Task: estimate the DFT (PBEsol) result for the neutral V_Al defect (next to 6 Al, 3 Nb and 3 Ti) in AlC2Nb2Ti (P3m1) (vs. pure elements, 48 atoms/cell).
Answer: energy of formation 3.45 eV

Q: What does r2SCAN meta-GGA give for ZnCd2Hg3Te6 (P1)?
A: The average electron effective mass is 0.04 mₑ.

Task: estimate the BLYP result for the N_O defect in anatase O2Ti (I41/amd) (biaxial ε∥ = +2.4% on (001), doping level 1/20) (remark: doubtful: it includes the strain energy of another functional's geometry).
Answer: energy of substitution 4.74 eV

Task: estimate the PBE+D3 result for the thortveitite-type As2Mg2O7(110) surface (film 15.5 angstroms in thickness) (remark: doubtful: it includes the strain energy of another functional's geometry).
Answer: E_surf 0.76 J/m2

Q: What does r2SCAN meta-GGA give for the (100) surface of LiSiNO (Pca21) (10.5 Å film)?
A: The E_surf is 1.76 J/m2.

Task: estimate the PET-OMAD-S (machine-learned potential) result for CuSn4 (Ccce).
Answer: lowest Γ-point phonon frequency excluding acoustic modes (imaginary reported as negative) 35.87 cm-1

Task: estimate the DFT-LDA result for YScInGaN4 (P2/m).
Answer: theoretical density 6.639 g/cm3, avg. NN distance rNN 2.256 Å, unit-cell edge length a 5.443 Å, lattice parameter b 3.251 Å, c lattice constant 5.644 Å and conventional unit cell angle β 110.4 deg

Task: estimate the DFT (PBEsol) result for the AgLaOS(100) surface (P4/nmm) (film 12.3 angstroms in thickness).
Answer: calculated minimum vertical band gap 1.212 eV

Task: estimate the MS2 result for the Sn_In defect in F3In (R-3c) (site fraction 1/8) (remark: doubtful).
Answer: total magnetization of the cell 0.407 μ_B and maximum site-projected spin moment 0.150 μ_B

Q: What does MACE-MPA-0 (machine-learned potential) give for Li2MgO4Zr (I-4m2)?
A: The volume is 10.3 Å³/atom.

Task: estimate the HSE06 hybrid DFT result for the alpha-O4SiTh(110) surface (film 5.0 angstroms in thickness).
Answer: CBM depth below vacuum 2.53 eV

Task: estimate the PET-OMat-S (machine-learned potential) result for the B20 CoGe(001) surface (film 9.2 angstroms in thickness).
Answer: E_surf 1.26 J/m2

Q: What does PBE+D3(BJ) give for a 2D sheet of 4H-S2Sn (P63mc) (3 layers thick)?
A: The ionisation energy is 6.67 eV.
When S2Sn (P-3m1) is measured, the ionisation energy is 6.44 eV (single crystal, 300 K, slight surface contamination, possible band bending, XPS).

Q: What does r2SCAN meta-GGA give for InGaSc2Al4O12 (P-1)?
A: The volume is 10.4 Å³/atom.

Q: What does PBE+rVV10L give for the P_C defect in C3GeSi4 (P-43m) (site fraction 1/12)?
A: The average DOS within approximately ±0.4 eV of the Fermi level is 0.054 states/eV per atom.

Task: estimate the DFT (PBEsol) result for the AlN2Sc(110) surface (P4/mmm) (film 12.9 angstroms in thickness).
Answer: avg. NN distance rNN 2.085 Å, slab thickness between the outermost nuclei 10.83 Å and min. internuclear distance 1.975 Å